First-principles data

β-Si3N4(0001) surface with 6.0 NH2 and 6.0 NH groups per nm², surface N atom (bonded to 2 Si, and to Al of the adsorbate; 1.4 Å below the adsorbate-free surface's top heavy atom) beside the adsorbed product of the step N-AlEt2* + NH3 → N-AlEt(NH2)* + C2H6 (earlier: AlEt3 monomer binds at N-H and loses Et as C2H6), surface concentration Γ = 0.67 nm⁻²
functional: r2SCAN on r2SCAN+rVV10 geometries
remark: the product may have lower forms
ground-state partial charge on N from Bader analysis: -2.32 e
QTAIM charge of N in the presence of the core hole, including the hole's charge: -1.72 e